DFT results

With r2SCAN, we obtain for TaAl3 (space group I4/mmm, #139) (D022 structure, in tension along [110], other stresses relaxed) (remark: this method missed its lab check) an ideal tensile strength (first maximum of the true stress) of 25.6 GPa and an ideal strength to Young's modulus ratio of 0.080.
With HSE06 on r²SCAN geometries, we obtain for a Ga atom (bonded to 4 O and 1 H; to 5 O without the defect; 1.78 Å from the defect) at an O vacancy holding one H (charge -1; as H on metal; the missing O was bonded to 3 Ga; nearest metals Ga at 1.8 Å, Ga at 1.9 Å, Ga at 2.4 Å, Ga at 3.3 Å and Ga at 3.6 Å) in amorphous Ga2O3 (a-Ga2O3) (remark: such values missed their lab check; a learned potential made the glass; metals trap two of the electrons, and in HSE06 such forms are almost never as stable as charge +1) a quadrupole interaction constant C_Q of the ⁷¹Ga nucleus of 11.1 MHz.
With rev-vdW-DF2//r²SCAN+rVV10, we obtain for the reaction O-H* + Mo(NtBu)2(NMe2)2 → O-Mo(NtBu)(NHtBu)(NMe2)2* (Mo(NtBu)2(NMe2)2 = bis(tert-butylimido)bis(dimethylamido)molybdenum) on hydroxylated monoclinic ZrO2 (-111) surface with a bridging OH density of 4.5 nm⁻² (1.33 nm² supercell) (remark: r2SCAN+rVV10 missed its lab check on barriers) a ΔE_TS (vs. separated reactants) of -1.39 eV.
Calculations on gaseous RuCl2Br⁻ (quintet, anion of: bromodichlororuthenium) with ωB97X-D3(BJ) yield a zero-point vibrational energy (ZPVE) of 0.065 eV.
Calculations on the gas-phase reaction [Ga(SiH3)3]2 → 2 Ga(SiH3)3 with a collision-limit estimate on ωB97M-V//PBE0-D3(BJ) (remark: not checked against measurements) yield an upper bound on log10(k∞/s⁻¹) at 200 °C of 11.6.
With rev-vdW-DF2, we obtain for AlF adsorbed on Mo(111) (surface cell area 1.2 nm²) (remark: not checked against measurements) an average binding energy per adsorbate at 0.8 per nm², with negative meaning bound of -3.09 eV, an average binding energy per adsorbate at 3.3 per nm², with negative meaning bound of -3.14 eV, an average binding energy per adsorbate at 5.8 per nm², with negative meaning bound of -3.07 eV, an average binding energy per adsorbate at 7.5 per nm², with negative meaning bound of -3.04 eV, an average binding energy per adsorbate at 9.2 per nm², with negative meaning bound of -2.98 eV and an average binding energy per adsorbate at 11.6 per nm², with negative meaning bound of -2.92 eV.
Calculations on tetrakis(tert-butoxo)hafnium adsorbed on a full inhibitor layer of (dimethylamino)trimethylsilane (bound by SiMe3(NMe2) + H* → SiC3H9* + C2H7N; 2.8 per nm²), less one molecule per cell, on non-crystalline SiO2 with 4.1 surface OH groups per square nanometer (1.45 nm² supercell) with r²SCAN+rVV10 (remark: not checked against measurements; one patch of a glass that a learned potential made; the slab has a lower form) yield an E_ads of the molecule (negative = bound) of -0.96 eV.
Calculations on the gas-phase DEA channel SnF(OH)2 + e⁻ → SnF(OH)⁻ + OH with PBE0-D3(BJ)//ωB97X-D3(BJ) (remark: not checked against measurements) yield a thermodynamic threshold (T = 0 K) of 0.85 eV.
With one-shot HSE06 on r²SCAN+rVV10 orbitals and geometries, we obtain for free-standing wz-ZnO(0001) (bulk space group P6_3mc, thickness of 2 cation layers) (2×2 lateral supercell (A = 36 Å²), F⁻ anions added on the positive polar face and H⁺ cations on the negative one, 2 per face) (remark: this method missed its lab check; sensitive to the arrangement of H; the k-mesh can miss a band edge) an ionisation potential from the bulk valence band maximum at the positively polarised face of 7.88 eV and an IP (bulk VBM, P⁻ surface) of 6.24 eV.
Calculations on a C atom (bonded to 3 H and Al) of intact adsorbed AlMe3 on bare RuAl (110) substrate (at a coverage of 1.00/nm²) with RPBE ΔSCF on r²SCAN+rVV10 geometries (remark: not checked against measurements) yield a C 1s binding energy shift relative to C bonded to 3 H and Al in gas-phase trimethylaluminum, with the work function of the adsorbate-free surface added of -1.61 eV.
With scalar-relativistic Hartree-Fock, we obtain for a pair of neutral Si and Ga atoms in vacuum (lowest-energy state found, zero impact parameter, as a function of c.m. collision energy) (remark: not checked against measurements) a classical turning point at 1 eV of 1.864 angstrom, a classical turning point at 3 eV of 1.736 angstrom, a classical turning point at 10 eV of 1.491 angstrom, a classical turning point at 30 eV of 1.205 angstrom, a classical turning point at 100 eV of 0.907 angstrom and a classical turning point at 300 eV of 0.692 angstrom.
With a collision-limit estimate on ωB97M-V//PBE0-D3(BJ), we obtain for the gas-phase reaction [SbF3]2 → 2 SbF3 (remark: not checked against measurements; the dimer is a loose pair) an upper bound on log10(k∞/s⁻¹) at 200 °C of 12.2.
Calculations on an arsenic interstitial in Si (most stable geometry for each charge state) with HSE06 yield a ΔE^f (q = -1, E_F = E_v, hydrostatic, ΔV/V_0 = -1.5%) of 166 meV, a ΔE^f (q = -1, E_F = E_v, hydrostatic, ΔV/V_0 = +1.5%) of -164 meV, a change in defect formation energy at -2% biaxial strain in the (001) plane, most favorable orientation, charge state -1, Fermi level at the VBM of 164 meV, a change in defect formation energy at +2% biaxial strain in the (001) plane, most favorable orientation, charge state -1, Fermi level at the VBM of -474 meV, a formation enthalpy change of the defect in charge state -1 with uniaxial loading along [110] to -1% strain, preferred orientation, Fermi energy at the valence-band edge of -93 meV and a formation enthalpy change of the defect in charge state -1 with uniaxial loading along [110] to +1% strain, preferred orientation, Fermi energy at the valence-band edge of -183 meV.
With r2SCAN, we obtain for an O atom (bonded to 3 In and 1 Zn at 2.08 to 2.35 Å) in amorphous mixed oxide of indium, gallium and zinc in the atomic proportions 5:1:3 (melt-quench model no. 2, without defects) (remark: such values missed their lab check; a learned potential made the glass; the sign means little, as η is near 1) a C_Q(¹⁷O) of -2.67 MHz and an asymmetry parameter of the nuclear quadrupole interaction of 0.94.
Calculations on an O atom (bonded to 1 Ga and 3 Zn; 3.92 Å from the defect) at interstitial H (charge -1; as H on metal; nearest metals Zn at 1.7 Å, Zn at 1.8 Å, Ga at 3.0 Å, Ga at 3.0 Å and Zn at 3.2 Å) in amorphous InGaZnO4 with HSE06 on r²SCAN geometries (remark: such values missed their lab check; a learned potential made the glass; usually not the lowest form at this charge) yield a C_Q(¹⁷O) of 3.19 MHz.
With r²SCAN-D4//PBE0-D3(BJ), we obtain for the gas-phase reaction AlH(CH3)F → Al(CH2)F + H2 (remark: the same calculation in ωB97M-V missed its lab check on main-group barriers; the saddle lies below the separated products) a ΔH‡_298 (single step) of 295.7 kJ mol⁻¹.